r²SCAN run on Fe2MnNi (No. 156) finished: unit-cell parameter a = 2.602 Å, length of lattice vector c = 8.421 Å, ρ = 7.575 g/cm^3, mean distance to the closest neighbouring atom = 2.541 Å, minimum distance between any two atoms = 2.510 Å
HSE run on BeCdSe2 (110) (No. 122), slab thickness = 8.0 Å finished: surface energy = 0.38 J m⁻²
HSE run on Y5S6 (C2/m), (010) surface, 11.5 Å film finished: work function φ = 2.69 eV
WC run on Ba3HfO9Sn2 (No. 164), Sn-site Bi, x_Bi = 25% (remark: doubtful) finished: net magnetic moment of the simulation cell (spin only) = 0.440 μB, maximum spin magnetic moment on a single atom = 0.057 μB